Crystal, Symmetry, Method, Remark, Result, expt.
orthorhombic Na4SbTaAs4, "I222, orthorhombic", DFT (PBE), doubtful, direction-averaged hole mass m_h (harmonic mean) 0.837 m_e, -
monoclinic GeSi2N4, "P2_1/m, monoclinic", DFT-LDA, doubtful: it includes the strain energy of another functional's geometry, ΔH_f -1.21 eV atom⁻¹, -
C40 tungsten silicide, -, DFT (PBEsol), -, ΔH_f -0.38 eV atom⁻¹, "WSi2 (MoSi2-type, C11b, I4/mmm): formation enthalpy = -92 kJ/mol (298 K)"
Heusler Co2MnSi, "Fm-3m, cubic", TPSS, -, DOS within ~0.2 eV of E_F 0.308 states/eV per atom; average electron speed at the Fermi level 5.143 10⁵ m/s; spin polarisation in the vicinity of the Fermi level 99.96 %; largest atomic spin magnetic moment 2.968 Bohr magnetons, "ordered moment = 3.57 μB (Heusler, for Mn)"